DFT results

Si2N2O (Cmc21), B on Si's site next to P on Si's site, charge 0 by r2SCAN (remark: such values missed their lab check) => O 1s XPS binding energy shift from the pristine host (initial-state approximation, one atom 0.6 Å away from the defect center) -1.27 eV, initial-state EB(defective) − EB(pristine) for N 1s, averaged over 2 atoms 2.4 Å from the defect center -0.17 eV, N 1s XPS binding energy shift from the pristine host (initial-state approximation, one atom 2.6 Å away from the defect center) -0.06 eV, initial-state ΔEB(N 1s), defective minus perfect crystal, for a single atom 2.8 Å from the defect centre (lower signed value of 2 site types there) 0.56 eV, initial-state N 1s core-level binding energy shift relative to the pristine crystal for an atom 2.8 Å from the defect center (higher value of 2 inequivalent site types at that distance) 0.64 eV, initial-state EB(defective) − EB(pristine) for Si 2p, averaged over 2 atoms 3.1 Å from the defect center -0.08 eV
alpha-Al2O3 (R-3c), interstitial Au, charge +1 by r2SCAN (remark: such values missed their lab check) => O 1s XPS binding energy shift from the pristine host (initial-state approximation, one atom 3.0 Å away from the defect center) 1.27 eV, O 1s XPS binding energy shift from the pristine host (initial-state approximation, one atom 3.2 Å away from the defect center) -0.68 eV, O 1s XPS binding energy shift from the pristine host (initial-state approximation, one atom 3.3 Å away from the defect center) 1.30 eV, O 1s XPS binding energy shift from the pristine host (initial-state approximation, one atom 3.4 Å away from the defect center) -0.12 eV, O 1s XPS binding energy shift from the pristine host (initial-state approximation, one atom 4.0 Å away from the defect center) 0.27 eV
ordered Hf₀.₅Zr₀.₅O₂ (No. 7), substitutional rhodium impurity at the hafnium site, polar orthorhombic phase, Hf and Zr in alternate (001) planes, charge -1 by r2SCAN (remark: such values missed their lab check) => O 1s XPS binding energy shift from the pristine host (initial-state approximation, one atom 3.7 Å away from the defect center) -0.13 eV, O 1s XPS binding energy shift from the pristine host (initial-state approximation, one atom 5.0 Å away from the defect center) -0.25 eV
α-quartz silica, complex of a substitutional germanium impurity at the silicon site and a substitutional germanium impurity at the silicon site, charge 0 by r2SCAN (remark: such values missed their lab check) => O 1s XPS binding energy shift from the pristine host (initial-state approximation, one atom 0.7 Å away from the defect center) 0.47 eV, initial-state EB(defective) − EB(pristine) for O 1s, averaged over 2 atoms 2.3 Å from the defect center 0.25 eV, O 1s XPS binding energy shift from the pristine host (initial-state approximation, one atom 2.7 Å away from the defect center) 0.22 eV, O 1s XPS binding energy shift from the pristine host (initial-state approximation, one atom 2.8 Å away from the defect center) 0.22 eV, initial-state EB(defective) − EB(pristine) for O 1s, averaged over 2 atoms 2.9 Å from the defect center 0.21 eV, initial-state EB(defective) − EB(pristine) for Si 2p, averaged over 2 atoms 3.5 Å from the defect center -0.01 eV
baddeleyite-type hafnium oxide, complex of a substitutional sulfur impurity at the oxygen site and a substitutional fluorine impurity at the oxygen site, charge +1, on the O site with 3 Hf at 2.04 to 2.14 Å by r2SCAN (remark: such values missed their lab check) => initial-state ΔEB(O 1s), defective minus perfect crystal, for a single atom 3.6 Å from the defect centre (lower signed value of 2 site types there) -0.03 eV, initial-state O 1s core-level binding energy shift relative to the pristine crystal for an atom 3.6 Å from the defect center (higher value of 2 inequivalent site types at that distance) 0.20 eV, initial-state ΔEB(O 1s), defective minus perfect crystal, for a single atom 3.7 Å from the defect centre (lower signed value of 2 site types there) 0.19 eV, initial-state O 1s core-level binding energy shift relative to the pristine crystal for an atom 3.7 Å from the defect center (higher value of 2 inequivalent site types at that distance) 0.52 eV, O 1s XPS binding energy shift from the pristine host (initial-state approximation, one atom 3.9 Å away from the defect center) 0.22 eV, O 1s XPS binding energy shift from the pristine host (initial-state approximation, one atom 4.4 Å away from the defect center) 0.37 eV
wurtzite zinc oxide (No. 186), substitutional cadmium impurity at the zinc site, charge 0 by r2SCAN (remark: such values missed their lab check) => initial-state EB(defective) − EB(pristine) for O 1s, averaged over 4 atoms 2.2 Å from the defect center -0.10 eV, O 1s XPS binding energy shift from the pristine host (initial-state approximation, one atom 3.2 Å away from the defect center) 0.11 eV, initial-state EB(defective) − EB(pristine) for O 1s, averaged over 2 atoms 3.8 Å from the defect center 0.06 eV
beta-Ga2O3 (C2/m), F on O's site, charge +1, on the O site with 3 Ga at 1.84 to 1.94 Å by r2SCAN (remark: such values missed their lab check) => O 1s XPS binding energy shift from the pristine host (initial-state approximation, one atom 2.7 Å away from the defect center) 0.67 eV, initial-state EB(defective) − EB(pristine) for O 1s, averaged over 2 atoms 2.8 Å from the defect center 0.49 eV, initial-state ΔEB(O 1s) w.r.t. perfect crystal (avg. of 2 atoms at r = 2.9 Å from defect center, lower-valued of 2 site types at this r) 0.44 eV, average initial-state O 1s core-level shift (CLS, binding-energy scale) from pristine bulk for 2 atoms in the shell 2.9 Å from the defect center, higher in value of the shell's 2 environments 0.53 eV, initial-state ΔEB(O 1s) w.r.t. perfect crystal (avg. of 2 atoms at r = 3.0 Å from defect center, lower-valued of 2 site types at this r) 0.30 eV, average initial-state O 1s core-level shift (CLS, binding-energy scale) from pristine bulk for 2 atoms in the shell 3.0 Å from the defect center, higher in value of the shell's 2 environments 0.39 eV
cubic yttrium oxide, substitutional fluorine impurity at the oxygen site, charge +1 by r2SCAN (remark: such values missed their lab check) => initial-state EB(defective) − EB(pristine) for O 1s, averaged over 4 atoms 2.9 Å from the defect center 0.37 eV, O 1s XPS binding energy shift from the pristine host (initial-state approximation, one atom 3.0 Å away from the defect center) 0.36 eV, O 1s XPS binding energy shift from the pristine host (initial-state approximation, one atom 3.4 Å away from the defect center) 0.29 eV, initial-state EB(defective) − EB(pristine) for O 1s, averaged over 3 atoms 3.5 Å from the defect center 0.30 eV, initial-state EB(defective) − EB(pristine) for O 1s, averaged over 2 atoms 3.7 Å from the defect center 0.28 eV, O 1s XPS binding energy shift from the pristine host (initial-state approximation, one atom 4.5 Å away from the defect center) 0.37 eV
InGaZnO₄ (IGZO) (No. 10), complex of a zinc-on-gallium antisite defect and a gallium-on-zinc antisite defect, Ga and Zn ordered in rows, charge 0 by r2SCAN (remark: such values missed their lab check) => initial-state ΔEB(O 1s), defective minus perfect crystal, for a single atom 3.4 Å from the defect centre (lower signed value of 2 site types there) -0.23 eV, initial-state O 1s core-level binding energy shift relative to the pristine crystal for an atom 3.4 Å from the defect center (higher value of 2 inequivalent site types at that distance) 0.21 eV, O 1s XPS binding energy shift from the pristine host (initial-state approximation, one atom 3.5 Å away from the defect center) 0.17 eV, O 1s XPS binding energy shift from the pristine host (initial-state approximation, one atom 4.3 Å away from the defect center) -0.18 eV
monoclinic zirconia (No. 14), substitutional antimony impurity at the zirconium site, charge -1 by r2SCAN (remark: such values missed their lab check) => O 1s XPS binding energy shift from the pristine host (initial-state approximation, one atom 2.0 Å away from the defect center) 0.10 eV, initial-state ΔEB(O 1s), defective minus perfect crystal, for a single atom 2.1 Å from the defect centre (lower signed value of 2 site types there) -0.02 eV, initial-state O 1s core-level binding energy shift relative to the pristine crystal for an atom 2.1 Å from the defect center (higher value of 2 inequivalent site types at that distance) 0.10 eV, O 1s BE shift vs. the defect-free crystal in the initial-state approximation (single atom 2.5 Å from the defect centre, 3rd highest in value of 3 environments at this distance) -0.49 eV, initial-state O 1s core-level shift (ΔBE) from pristine bulk for one atom in the shell 2.5 Å from the defect center, ranked 2nd of the shell's 3 site classes by decreasing value -0.40 eV, initial-state O 1s core-level binding-energy shift relative to the perfect crystal (single atom 2.5 Å from the defect center, highest value among 3 inequivalent sites at that distance) -0.29 eV
bixbyite In2O3 (Ia-3), Ca on In's site, charge -1, on the In site with 6 O at 2.18 Å by r2SCAN (remark: such values missed their lab check) => initial-state EB(defective) − EB(pristine) for O 1s, averaged over 6 atoms 2.3 Å from the defect center -0.80 eV